Computed values

Compound, Symmetry, System, Method, Remark, Result
matlockite-type PbFI, -, -, PBEsol, doubtful, direction-averaged hole mass mh (harmonic mean) 0.850 mₑ
BiSbSeTe2, -, "two-dimensional structure, strained +1.5% along both in-plane axes", r2SCAN+D3(BJ), -, direction-averaged hole mass mh (harmonic mean) 0.550 mₑ; energy difference ΔE with respect to the unstrained lattice 3.492 meV per atom; average in-plane stress (tensile positive) 1.224 N/m
zinc-blende AlAs, F-43m, -, mBJ, -, direction-averaged hole mass mh (harmonic mean) 0.301 mₑ
Pb4Ge2Se4TeS, Amm2, on the lattice of Pb4Sn2Se4TeS, RPBE, -, direction-averaged hole mass mh (harmonic mean) 0.251 mₑ